Computed values

Nb3WC4 (Fmm2) by DFT-PBEsol -> DOS near E_F (about ±0.4 eV) 0.615 states/eV per atom, E_mix (ref. WC and NbC, both P-6m2) 7.900 meV per atom
YAl4Sn (F-43m) by DFT-HSE06 -> DOS near E_F (about ±0.4 eV) 0.483 states/eV per atom
Ag5Cu3 (R-3m) by vdW-DF2 (remark: doubtful: it includes the strain energy of another functional's geometry) -> enthalpy of formation 0.22 eV per atom
ZrRh5Si (P4/mmm), Pd_Rh center (11-fold site), 1 in 20 by DFT-r2SCAN -> ΔE_sub -0.11 eV
Ru3CuAl8 (Immm), (010) surface, 8.3 Å film by HISS (remark: doubtful: it includes the strain energy of another functional's geometry) -> E_surf 1.76 J m-2
W2TiMoTe8 (Pmm2), Cu_i[0] center, 24-atom cell by r2SCAN+rVV10 -> DOS near E_F (about ±0.4 eV) 0.286 states/eV per atom
W7Mo5 (Cmmm), V_W[0] center (site 1 of 3), 24-atom cell, Mo-rich by PET-OMat-S (machine-learned potential) -> formation energy E_f 3.36 eV
Pt2Ni (I4_1/amd), (001) surface, 5.7 Å film by SevenNet-l3i5 (machine-learned potential) -> E_surf 1.87 J m-2